Computed values

formula & symmetry & system & method & remark & result \\
\hline
OsSi2 (osmium disilicide) & C2/m & structure optimized with r2SCAN, axes chosen so that a > c > b & PBEsol + Boltzmann transport with a constant relaxation time & the same calculation in r2SCAN missed its lab check on Hall coefficients for a constant mean free path; it has a gap, or nearly one, in some functional, so may be no metal; a component's sign depends on the scattering that is assumed; so anisotropic that a polycrystal's value can lie far from the mean & ordinary RH at 295 K (low-field limit, directional average, negative if electron-like) -10.1 ×10⁻¹⁰ m³/C \\
PdAsSe & P213 & r2SCAN-relaxed structure & PBEsol + Boltzmann transport with a constant relaxation time & the same calculation in r2SCAN missed its lab check on Hall coefficients for a constant mean free path; the mean Hall coefficient's sign depends on the scattering that is assumed & ordinary Hall coefficient R0 in the weak-field limit at 295 K (negative for electron-like carriers) -1.75 ×10⁻¹⁰ m³/C \\